DFT results

According to PBEsol+DMFT, ordered Ba0.5Ca0.5Mn2Bi2 (Pm) (remark: not the ground state) has a max. long-lived d moment (PM state) of 3.924 Bohr magnetons and a maximum instantaneous local moment of a d shell of 4.001 Bohr magnetons.
According to PBEsol+DMFT, the (101) surface of Zr4VN4 (I4/m) (7.6 Å film) has a max. long-lived d moment (PM state) of 0.801 Bohr magnetons, a maximum instantaneous local moment of a d shell of 1.986 Bohr magnetons and an effective mass enhancement of 1.345.
According to PBEsol+DMFT, NiPt2I9 (P321) has a max. long-lived d moment (PM state) of 0.855 Bohr magnetons and a maximum instantaneous local moment of a d shell of 1.020 Bohr magnetons.
At the PBEsol+DMFT level, a neutral Ta vacancy (V_Ta) in TaWCr4 (F-43m) (24-atom cell) shows a max. long-lived d moment (PM state) of 0.274 Bohr magnetons and a maximum instantaneous local moment of a d shell of 1.992 Bohr magnetons.
According to PBEsol+DMFT, VMnFeCo (F-43m) has a max. long-lived d moment (PM state) of 2.083 Bohr magnetons and a maximum instantaneous local moment of a d shell of 2.777 Bohr magnetons.
According to PBEsol+DMFT, a neutral Pt-on-Mo antisite defect (Pt_Mo) in MoPt3 (P4/mmm) (36-atom cell) has a max. long-lived d moment (PM state) of 0.144 Bohr magnetons and a maximum instantaneous local moment of a d shell of 1.775 Bohr magnetons.
At the PBEsol+DMFT level, Ca4Cu2SO5 (C2/m) shows a max. long-lived d moment (PM state) of 0.022 Bohr magnetons and a maximum instantaneous local moment of a d shell of 0.604 Bohr magnetons.
According to PBEsol+DMFT, MnFeNi6 (P4/mmm) has a max. long-lived d moment (PM state) of 3.383 Bohr magnetons and a maximum instantaneous local moment of a d shell of 3.576 Bohr magnetons.
At the PBEsol+DMFT level, CoPt2Ni(100) (I4/mmm) (5.7 Å film) shows a max. long-lived d moment (PM state) of 1.874 Bohr magnetons and a maximum instantaneous local moment of a d shell of 2.009 Bohr magnetons.
According to PBEsol+DMFT, a neutral La vacancy (V_La) in LaCr2Si2C (P4/mmm) (24-atom cell) has a max. long-lived d moment (PM state) of 0.747 Bohr magnetons and a maximum instantaneous local moment of a d shell of 2.052 Bohr magnetons.
According to PBEsol+DMFT, Sr3LaFe4O12 (Im-3m) has a max. long-lived d moment (PM state) of 3.905 Bohr magnetons and a maximum instantaneous local moment of a d shell of 4.043 Bohr magnetons.
At the PBEsol+DMFT level, Hf2V2C3(001) (C2/m) (14.9 Å film) shows a max. long-lived d moment (PM state) of 0.473 Bohr magnetons, a maximum instantaneous local moment of a d shell of 1.840 Bohr magnetons and an effective mass enhancement of 1.245.